First-principles data

[r²SCAN] tetragonal Ta₄FeSiB₂ in #140, (103) facet: work function φ = 4.21 eV
[r²SCAN+rVV10] orthorhombic Lu₃Ru₂In in #63, (132) facet: work function φ = 3.83 eV